DFT results

1. 2H-SnS2: PET-OMat-S+D3(BJ) (machine-learned potential) volume 22.6 Å³/atom
2. Ge2HfTiO6 (Fm-3m): r²SCAN+rVV10 (remark: doubtful) hole mass (harmonic mean over directions) 1.520 m_e
3. InGaAlP3 (P3m1): PBEsol density 3.844 g/cm³, mean distance to the nearest neighbour 2.384 Å, lattice constant a 3.956 Å, lattice constant c 9.704 Å, mean distance from the P site to its 4 nearest neighbours 2.425 Å
4. ZrWO4 (Pc): PBEsol density of states within about 0.4 eV of the Fermi level 0.372 states/eV per atom